DFT results

Compound & Symmetry & measured & Theory & Remark & Formation energy [eV/atom] \\
\hline
rhombohedral O$_{3}$PbZr & R3m, #160 & - & DFT-LDA & - & -2.88 \\
Ni3Sn-type InTi$_{3}$ & - & - & LAK & doubtful: it includes the strain energy of another functional's geometry & -0.11 \\
rock-salt LaN & - & formation enthalpy -72 kcal/mol (298 K) & DFT (PBE) & - & -1.31 \\
YP & Fm-3m & formation enthalpy -73.7 kcal/mol, or -1.6 eV/atom (NaCl type) & DFT (PBEsol) & - & -1.68 \\
RePt3S6Se2 & P2/m & - & PBE+D3(BJ) & - & -0.34 \\
CoCuW$_{2}$ & P4/mmm, #123 & - & SevenNet-0 (machine-learned potential) & - & 0.23 \\
AgKO & F$\bar{4}$3m, #216 & - & WC & - & -0.44 \\
2H-WSe2 & P63/mmc & formation enthalpy -185.3 kJ/mol (298 K) & rev-vdW-DF2 & - & -0.55 \\
ordered Sc$_{0.75}$Al$_{0.25}$N & Cmmm, #65 & - & DFT (PBE) & - & -1.68 \\
ReMoO6 & P21/m & - & DFT (PBEsol) & doubtful: it includes the strain energy of another functional's geometry & -1.85 \\
ordered Ba$_{0.5}$Sr$_{0.5}$Sb$_{2}$O$_{6}$ & P2/m, #10 & - & MACE-MPA-0+D3(BJ) (machine-learned potential) & - & -2.16 \\
AlCr$_{4}$S$_{8}$ & F$\bar{4}$3m, #216 & - & WC & doubtful: it includes the strain energy of another functional's geometry & -0.87 \\
Co$_{3}$Fe$_{5}$Ni$_{2}$ & Cmmm, #65 & - & DFT (PBEsol) & doubtful: it includes the strain energy of another functional's geometry & 0.04 \\
ordered Pb$_{3}$HgS$_{1.5}$Se$_{2.5}$ & Pm, #6 & - & DFT (PBEsol) & - & -0.42 \\
TaNbN2 & Imm2 & - & PET-MAD-S 1.6 (machine-learned potential) & - & -1.37 \\
HIV & P6$_{3}$/mmc, #194 & - & DFT (PBEsol) & doubtful: it includes the strain energy of another functional's geometry & 0.05 \\